Computed values

DFT-r2SCAN predicts that Zr3Fe2Rh in P4/mmm has a net magnetization of 0.20 μB/atom.

mBEEF gives a WMn2Ga(110) slab in Fm-3m (4.1 Å thick) a net magnetization of 1.21 μB/atom.

BEEF-vdW predicts that the (110) surface of MnAu8Cu2 in C2/m (7.7 Å film) has a net magnetization of 0.39 μB/atom.

DFT-r2SCAN gives a BaV2CoO8(11-20) slab in P-3 (7.7 Å thick) a net magnetization of 0.19 μB/atom.

DFT-r2SCAN predicts that Pd6MnNiS8 in P2/m has a net magnetization of 0.25 μB/atom.

DFT-HSE06 gives a BaGdO2(11-20) slab in R-3m (7.1 Å thick) a net magnetization of 1.99 μB/atom.

DFT-PBEsol gives a Mn4GaAl5(100) slab in C2/m (5.9 Å thick) a net magnetization of 0.92 μB/atom.

DFT-r2SCAN gives an Ag2Cu3F8(110) slab in C2/m (15.3 Å thick) a net magnetization of 0.23 μB/atom.

DFT-PBEsol predicts that a slab cut parallel to the (001) plane of Co2PtNi2 (approximately 8 Å in thickness, {110}-oriented in the parent tetragonal frame, iron in place of the outermost cobalt) has a net magnetization of 1.34 μB/atom.

mBEEF predicts that Zr2V3IrGa2 in Imm2 has a net magnetization of 0.72 μB/atom.

DFT-PBEsol predicts that ilmenite CoTiO3 has a net magnetization of 0.60 μB/atom.

rev-vdW-DF2 predicts that MnPtSe4 in P2/m has a net magnetization of 0.45 μB/atom.

DFT-r2SCAN predicts that an InMnF3(100) slab in C2/m (21.6 Å thick) (remark: not the ground state) has a net magnetization of 1.00 μB/atom.

DFT-PBEsol gives the (110) surface of PrCrO4 in I41/amd (10.2 Å film) a net magnetization of 0.50 μB/atom.

DFT-HSE06 gives MnPt6Ni5 in P2/m a net magnetization of 0.99 μB/atom.

r2SCAN+rVV10 predicts that a FeZn2(001) slab in Cmcm (4.2 Å thick) has a net magnetization of 0.98 μB/atom.

MVS predicts that perovskite SmVO3 has a net magnetization of 1.40 μB/atom.

DFT-PBEsol predicts that a Ta2Fe3Co(10-10) slab in P63/mmc (4.1 Å thick) has a net magnetization of 1.04 μB/atom.

DFT-PBEsol gives a slab cut parallel to the (110) plane of Cs2NaTiCl6 (slab thickness of about 11 Å) a net magnetization of 0.10 μB/atom.

DFT-r2SCAN predicts that a slab cut parallel to the (0001) plane of Pt3Ag2 (~12 Å thick, outermost Pt replaced by Ni) has a net magnetization of 0.32 μB/atom.

PBEsol+SOC predicts that U4Ir4TlIn in P4/m has a net magnetization of 0.21 μB/atom.

DFT-r2SCAN gives a HfNi8(110) slab in I4/mmm (10.7 Å thick) a net magnetization of 0.37 μB/atom.

WC predicts that D019 Fe3Ge in P63/mmc has a net magnetization of 1.51 μB/atom. Experiment gives it a saturation moment per atom of 1.43 μB (Ni3Sn type).

DFT-HSE06 predicts that a CrIr5(10-10) slab in P-62m (8.1 Å thick) has a net magnetization of 0.51 μB/atom.

DFT-HSE06 predicts that a USbTe(100) slab in P4/nmm (6.4 Å thick) has a net magnetization of 0.82 μB/atom.

DFT-PBEsol gives the (001) surface of Ca2MnN3 in P-1 (17.3 Å film) a net magnetization of 0.11 μB/atom.

AM05 gives a Co4PdNi(110) slab in Amm2 (6.4 Å thick) a net magnetization of 1.34 μB/atom.

DFT-PBEsol predicts that PtNi2 in Cmcm has a net magnetization of 0.57 μB/atom.

DFT-HSE06 gives ZrMnPt2 in I4/mmm a net magnetization of 1.14 μB/atom.

HSEsol gives the (010) surface of BaSrCrO4 in P21/m (11.5 Å film) a net magnetization of 0.29 μB/atom.

HSE12s predicts that a slab cut parallel to the (001) plane of Fe2Pd8Au (roughly 12 angstroms thick, using the ordered phase's crystallographic axes, outermost palladium atoms replaced by platinum) (remark: doubtful: the cells may be in different spin or electronic states, so their differences needn't come from the stated change) has a net magnetization of 0.91 μB/atom.

rVV10 predicts that a sheet of GeTiSe3 in R-3 (1 layer) has a net magnetization of 0.06 μB/atom.